tetragonal La2AgCu3As4 (space group P-4m2, #115), neutral v_As (site 3 of 3), 30 atoms/cell by DFT (PBEsol) → density of states within about 0.4 eV of the Fermi energy 0.303 states/eV per atom
tetragonal AgAl8(110) surface (space group I4/mmm, #139), 12.1 Å thick layer by DFT (PBEsol) (remark: doubtful) → density of states within about 0.2 eV of the Fermi energy 0.370 states/eV per atom
RbLiBr2 (space group Immm), neutral Li interstitial, 40-atom cell by DFT (r2SCAN) → computed largest spacing between adjacent energy levels near the Fermi level 4.919 eV, computed electronic gap between occupied and empty levels 0.000 eV
NiAs-type CoSb (space group P63/mmc), (11-20) surface, 5.7 Å film by HISS → density of states within about 0.4 eV of the Fermi energy 0.319 states/eV per atom, spin polarization near EF 14.21 %, largest local spin magnetic moment μ_spin 1.827 Bohr magnetons
cubic CoAl12(001) surface (space group Im-3, #204), 7.4 Å thick layer by DFT (PBEsol) (remark: doubtful: the k-mesh, or the interpolation on it, may be too coarse) → density of states within about 0.2 eV of the Fermi energy 0.500 states/eV per atom
monoclinic Y4Al4O11 (space group Pm, #6), neutral Al_i, 38 atoms/cell by DD-RSH-CAM → computed electronic gap between occupied and empty levels 1.719 eV, total magnetic moment per cell 1 Bohr magnetons, largest local spin magnetic moment μ_spin 0.072 Bohr magnetons
monoclinic CsHgFCl2(010) surface (space group P21/m, #11), 6.7 Å thick layer by DFT (LDA) (remark: doubtful: the cells may differ in a second way, such as a distortion that only some of them made, so their differences needn't come from the stated change) → conduction band minimum below the vacuum level 3.55 eV
AgHgSBr (space group Pmma), Te substituting for S, 1 in 8 by DFT (LDA) (remark: doubtful: it includes the strain energy of another functional's geometry) → substitution energy 0.43 eV
monoclinic elemental selenium (Se) (space group C2/c, #15) by rev-vdW-DF2 → B0 11 GPa [experiment: Se (P3121): bulk modulus 9.097 GPa]
tetragonal Nb5Mo(110) surface (space group P4/mmm, #123), 4.6 Å thick layer by HISS → computed energy gap 0.00 eV
monoclinic ordered Ga0.5Al1.5BP3 (space group C2, #5), neutral Al_P (next to 2 Al and 2 B), 36 atoms/cell by hybrid DFT (HSE06) → computed largest spacing between adjacent energy levels near the Fermi level 1.104 eV, computed electronic gap between occupied and empty levels 1.104 eV
orthorhombic germanium(IV) selenide (GeSe2) (space group Fdd2, #43), Be_Ge (site 2 of 2), 1 of 12 replaced by DFT (PBEsol) → substitution energy 0.39 eV
Ga4P2AsSb (space group P2221), Te substituting for As, 1 in 4 by DFT (LDA) (remark: doubtful: it includes the strain energy of another functional's geometry) → substitution energy 0.87 eV
tetragonal Fe2Ge(100) surface (space group I4/mmm, #139), 7.6 Å thick layer by HISS → WF 3.78 eV
FeCo6Ni2, slab cut parallel to the (001) plane, around 10 Å in thickness, indices relative to the ordered structure's axes, outermost Co exchanged for Pt by hybrid DFT (HSE06) → density of states within about 0.2 eV of the Fermi energy 0.343 states/eV per atom, spin polarization near EF -34.05 %, largest local spin magnetic moment μ_spin 3.299 Bohr magnetons
rhombohedral Nb3CN2 (space group R32, #155), Ta_Nb (site 1 of 2), 1 of 24 replaced by DFT (PBEsol) → substitution energy 0.03 eV
Mg2Zn6S7Se (space group Pm), P substituting for S (site 1 of 7), 1 in 14 by r2SCAN+D3(BJ)-ATM → substitution energy 2.79 eV
VSiC2 (space group P3m1), neutral C vacancy (site 1 of 6), 48-atom cell, from the pure elements by hybrid DFT (HSE06) (remark: doubtful: it includes the strain energy of another functional's geometry) → energy of formation 1.40 eV
trigonal Sc9In3O2 (space group P-3m1, #164) by DFT (r2SCAN) → lattice constant a 6.314 Å, unit-cell parameter c 7.755 Å
La2Pd4InSi3 (space group P-4m2) by hybrid DFT (HSE06) → density of states within about 0.4 eV of the Fermi energy 0.445 states/eV per atom
monoclinic Hf2Ni3Cu4 (space group C2/m, #12) by DFT (PBEsol) (remark: without LO-TO splitting) → highest Γ-point phonon frequency 385 1/cm
tetragonal Ti2VMo5 (space group I4/mmm, #139), neutral Ti_Mo (next to 8 Mo), 32 atoms/cell by DFT (LDA) → density of states within about 0.4 eV of the Fermi energy 1.129 states/eV per atom
alpha-gallium(II) bromide by WC → computed energy gap 3.00 eV
Rb2LiCrI6, slab cut parallel to the (10-10) plane, approximately 14 Å thick, indexed in the unit cell of the ordered structure by HSE03 → conduction band minimum below the vacuum level 3.81 eV